DFT results

Task: estimate the PBE0-D3(BJ)//ωB97X-D3(BJ) result for the gas-phase dissociative ionization e⁻ + Ni(MeCp)F → Ni(MeCp) + F⁺ + 2 e⁻ (remark: not checked against measurements).
Answer: thermochemical threshold at 0 K 22.66 eV

Task: estimate the ωB97M-V//ωB97X-D3(BJ) result for the gas-phase dissociative ionization e⁻ + Mo(CO)5(CNMe) → Mo(CO)5⁺ + CNMe + 2 e⁻ (CNMe: methyl isocyanide) (remark: not checked against measurements; far from the other functionals).
Answer: thermochemical threshold at 0 K 9.62 eV

Task: estimate the PBE0-D3(BJ)//ωB97X-D3(BJ) result for the gas-phase dissociative ionization e⁻ + GaMe2(NSi2H6) → GaMe(NSi2H6) + CH3⁺ + 2 e⁻ (remark: not checked against measurements).
Answer: thermochemical threshold at 0 K 13.15 eV

Q: What does PBE0-D3(BJ)//ωB97X-D3(BJ) give for the gas-phase dissociative ionization e⁻ + GaHMeCl → GaHMe + Cl⁺ + 2 e⁻ (remark: not checked against measurements)?
A: The thermochemical threshold at 0 K is 17.57 eV.

Q: What does r2SCAN-D4//ωB97X-D3(BJ) give for the gas-phase dissociative ionization e⁻ + ZnCl(NSi2H6) → ZnCl⁺ + NSi2H6 + 2 e⁻ (remark: not checked against measurements)?
A: The thermochemical threshold at 0 K is 12.78 eV.

Q: What does CCSD(T)//ωB97X-D3(BJ) give for the formation of the CClBr2⁺/Br⁻ ion pair in electron collisions with free CClBr3 molecules (remark: not checked against measurements)?
A: The thermochemical threshold at 0 K is 6.90 eV.

Task: estimate the ωB97M-V//ωB97X-D3(BJ) result for the gas-phase dissociative ionization e⁻ + MoMe(CO)3 → Mo(CO)3 + CH3⁺ + 2 e⁻ (remark: not checked against measurements).
Answer: thermochemical threshold at 0 K 11.49 eV

Q: What does ωB97M-V//ωB97X-D3(BJ) give for the dissociative attachment of a free electron to C2H (gas phase, products CH⁻ and C) (parent molecule: ethynyl radical) (remark: not checked against measurements)?
A: The thermochemical threshold at 0 K is 6.21 eV.

Q: What does CCSD(T)//ωB97X-D3(BJ) give for the gas-phase ion-pair formation e⁻ + Ru(CO)2(NH3) → Ru(CO)2⁻ + NH3⁺ + e⁻ (remark: not checked against measurements)?
A: The thermochemical threshold at 0 K is 10.30 eV.

Task: estimate the ωB97M-V//ωB97X-D3(BJ) result for the gas-phase dissociative ionization e⁻ + GeCl3(OMe) → GeCl2(OMe)⁺ + Cl + 2 e⁻ (remark: not checked against measurements).
Answer: thermochemical threshold at 0 K 11.90 eV

Q: What does r2SCAN-D4//ωB97X-D3(BJ) give for dissociative electron attachment to gas-phase AlCl(PH3) yielding Cl⁻ and Al(PH3) (remark: not checked against measurements)?
A: The thermochemical threshold at 0 K is 1.24 eV.

Q: What does ωB97M-V//ωB97X-D3(BJ) give for the gas-phase dissociative electron attachment e⁻ + PFCl → PCl⁻ + F (remark: not checked against measurements)?
A: The thermochemical threshold at 0 K is 3.75 eV.

Task: estimate the PBE0-D3(BJ)//ωB97X-D3(BJ) result for dissociative electron attachment to gas-phase CuCl(OH) yielding Cl⁻ and Cu(OH) (remark: not checked against measurements; the double hybrid and the other functionals disagree).
Answer: thermochemical threshold at 0 K -0.23 eV

Task: estimate the B2GP-PLYP-D3(BJ)//ωB97X-D3(BJ) result for the gas-phase dissociative electron attachment e⁻ + ZnH(NMe2) → ZnH⁻ + NMe2 (remark: not checked against measurements).
Answer: thermochemical threshold at 0 K 2.28 eV

Task: estimate the r2SCAN-D4//ωB97X-D3(BJ) result for dissociative ionization of gas-phase ScCl3(PH3) by electron impact to give ScCl2(PH3)⁺ + Cl + 2e⁻ (remark: not checked against measurements).
Answer: thermochemical threshold at 0 K 11.50 eV

Q: What does B2GP-PLYP-D3(BJ)//ωB97X-D3(BJ) give for the dissociative attachment of a free electron to TeOBr2 (gas phase, products TeBr2⁻ and O) (remark: not checked against measurements)?
A: The thermochemical threshold at 0 K is 0.85 eV.

Task: estimate the PBE0-D3(BJ)//ωB97X-D3(BJ) result for the gas-phase ion-pair formation e⁻ + TeBr4 → TeBr3⁺ + Br⁻ + e⁻ (remark: not checked against measurements).
Answer: thermochemical threshold at 0 K 6.21 eV

Task: estimate the CCSD(T)//ωB97X-D3(BJ) result for the gas-phase dissociative electron attachment e⁻ + ZnFCl → ZnF⁻ + Cl (remark: not checked against measurements).
Answer: thermochemical threshold at 0 K 2.50 eV

Q: What does CCSD(T)//ωB97X-D3(BJ) give for the gas-phase dissociative ionization e⁻ + nOctSH → CH2CH2CH2CH2CH2CH2SH⁺ (rearranged) + C2H5 + 2 e⁻ (parent molecule: 1-octanethiol) (remark: not checked against measurements)?
A: The thermochemical threshold at 0 K is 9.14 eV.

Q: What does PBE0-D3(BJ)//ωB97X-D3(BJ) give for the gas-phase dissociative electron attachment e⁻ + TiCp2Cl2 → TiCpCl2⁻ + Cp (remark: not checked against measurements)?
A: The thermochemical threshold at 0 K is 0.80 eV.

Task: estimate the PBE0-D3(BJ)//ωB97X-D3(BJ) result for the gas-phase ion-pair formation e⁻ + RuI(CO)2 → Ru(CO)2⁺ + I⁻ + e⁻ (remark: not checked against measurements).
Answer: thermochemical threshold at 0 K 7.40 eV

Q: What does ωB97M-V//ωB97X-D3(BJ) give for the gas-phase dissociative electron attachment e⁻ + CF3C≡CH → CF2CCH⁻ + F (parent molecule: 3,3,3-trifluoropropyne) (remark: not checked against measurements)?
A: The thermochemical threshold at 0 K is 3.79 eV.

Task: estimate the ωB97M-V//ωB97X-D3(BJ) result for the gas-phase dissociative electron attachment e⁻ + Hdmap → (CH3)2NCH2C(CH3)OH + H⁻ (parent molecule: 1-dimethylamino-2-propanol) (remark: not checked against measurements).
Answer: thermochemical threshold at 0 K 3.11 eV

Q: What does ωB97M-V//ωB97X-D3(BJ) give for the gas-phase ion-pair formation e⁻ + SiF2(NEt2) → SiF(NEt2)⁺ + F⁻ + e⁻ (remark: not checked against measurements)?
A: The thermochemical threshold at 0 K is 9.51 eV.